[r2SCAN ΔSCF on r2SCAN+rVV10 geometries] silanol-terminated α-quartz SiO₂(0001) slab (geminal SiOH: 9.7 nm⁻²), surface O atom (bonded to H and Si; accepting an H bond from O, donating an H bond to O; 0.3 Å below the surface's top heavy atom; one of 14 alike) (remark: its lab check passed, but had no case like this): EB(O 1s) (E_vac = 0, calibrated to one experimental line) = 538.32 eV, O 1s relative binding energy (substrate line set to zero) = 0.31 eV, O 1s CLS in the initial-state approximation, relative to the substrate peak = -0.09 eV, final-state relaxation term in BE(O 1s) − BE(substrate O 1s) = 0.40 eV
[PBEsol ΔSCF on r2SCAN+rVV10 geometries] amorphous Al2O3 with 7.2 OH per nm², O atom (bonded to C, and to Al of the surface) of intact adsorbed tBuCOOH, coverage 0.90 per nm² (remark: one small patch, and a learned potential made the glass; the surface is metastable, as it has a lower form): BE(O 1s) relative to E_vac of the surface prior to adsorption (single-line experimental calibration) = 538.29 eV, O 1s relative binding energy (substrate line set to zero) = 2.25 eV
[PBEsol ΔSCF on r2SCAN+rVV10 geometries] hydroxylated m-HfO₂(1̄11) with terminal and bridging OH coverages of 2.3 and 2.3 nm⁻², O atom (bonded to C, and to Hf of the surface) of intact adsorbed tBuCOOH, adsorbate coverage of 0.76 per nm² (remark: its lab check passed, but had no case like this; at best metastable, as a reacted form is lower): BE(O 1s) relative to E_vac of the surface prior to adsorption (single-line experimental calibration) = 537.30 eV, O 1s relative binding energy (substrate line set to zero) = 1.95 eV